Calculated properties

With r²SCAN, we obtain for FeSi2 (space group P4/mmm) a Fermi-level DOS projected onto Fe 3d orbitals (per eV per Fe atom) of 0.67 and a Fermi-level DOS projected onto Si 3p orbitals (per eV per Si atom) of 0.088.
Calculations on RbNa₂HgF₈ (space group P1̄) with r2SCAN shifted to the HSE06 gap yield a real part of the refractive index at 589 nm with the electric field 25° off the b axis of 1.68, a refractive index at 589 nm for light polarized nearly perpendicular to the ab plane of 1.74 and a refractive index at 589 nm for light polarized at 26° to a of 1.91.
Calculations on LuCoSi (space group Pnma) with r²SCAN yield a net magnetic moment μ of 0.00 Bohr magnetons per atom.
With r²SCAN, we obtain for CaYSn₂ (space group Pmc2₁) a shear elastic modulus of 33.9 GPa, a modulus of elasticity of 84.5 GPa, a Poisson ratio (ν) of 0.25, a theoretical density of 5.31 g cm⁻³, a K of 55.3 GPa and an elastic anisotropy index Aᵁ of 0.27.